{"formula": "amorphous Ga-Zn oxide (Ga:Zn = 2:1)", "case": "Ga atom (bonded to 4 O at 1.81 to 1.86 Å), defect-free, quenched sample 3", "xc": "LAK on r2SCAN geometries", "remark": "such values missed their lab check; a learned potential made the glass", "⁷¹Ga quadrupole coupling constant (C_Q) [MHz]": -10.1}
{"formula": "a-In-Ga-O (cation ratio In:Ga = 1:5)", "case": "Ga atom (bonded to 5 O; 3.87 Å from the defect) at an O vacancy holding one H (charge +1; as H on metal; the missing O was bonded to 1 In and 2 Ga; nearest metals Ga at 1.7 Å, Ga at 1.8 Å, In at 2.6 Å, Ga at 3.3 Å and In at 3.7 Å)", "xc": "HSE06 on r2SCAN geometries", "remark": "such values missed their lab check; a learned potential made the glass", "⁷¹Ga quadrupole coupling constant (C_Q) [MHz]": 15.4}
{"formula": "amorphous Ga-Zn oxide (Ga:Zn = 1:2)", "case": "Ga atom (bonded to 4 O; 3.34 Å from the defect) at interstitial H (charge +1; as a hydroxyl; nearest metals Zn at 2.4 Å, Zn at 2.5 Å, Zn at 2.6 Å, Zn at 3.2 Å and Zn at 3.2 Å)", "xc": "r²SCAN", "remark": "such values missed their lab check; a learned potential made the glass", "⁷¹Ga quadrupole coupling constant (C_Q) [MHz]": 19.4, "asymmetry parameter η of the electric field gradient tensor": 0.50}
{"formula": "a-In-Ga-O (cation ratio In:Ga = 2:1)", "case": "Ga atom (bonded to 4 O; 3.86 Å from the defect) at an O vacancy (charge 0; the missing O was bonded to 2 In and 2 Ga; nearest metals In at 1.8 Å, Ga at 1.8 Å, In at 2.1 Å, Ga at 2.3 Å and Ga at 3.7 Å)", "xc": "LAK on r2SCAN geometries", "remark": "such values missed their lab check; a learned potential made the glass", "⁷¹Ga quadrupole coupling constant (C_Q) [MHz]": 16.0}